{"compound": "Si7C", "space_group": "Amm2", "system": "strained +1.12% in shear between [100] and [001]", "method": "HSE06 hybrid DFT", "strain energy [meV per atom]": 0.602, "tangential stress [GPa]": 0.989}
{"compound": "Cd2ZnSe3", "space_group": "P3m1", "system": "uniaxial strain ∥ [0001]: -1%", "method": "DFT-LDA", "strain energy [meV per atom]": 0.609, "stress along the uniaxial loading direction (positive for tension) [GPa]": -0.757}
{"compound": "Hg2Tl2RbCsS4", "space_group": "P2", "system": "+1% (001) biaxial strain", "method": "DFT (PBEsol)", "strain energy [meV per atom]": 0.325, "direction-averaged in-plane stress σ_ip (positive for tension) [GPa]": 0.153}
{"compound": "Ga3Sc2La", "space_group": "P4/mmm", "system": "-1.6% (001) biaxial strain", "method": "PET-OMAD-S (machine-learned potential)", "strain energy [meV per atom]": 1.435, "direction-averaged in-plane stress σ_ip (positive for tension) [GPa]": -0.637}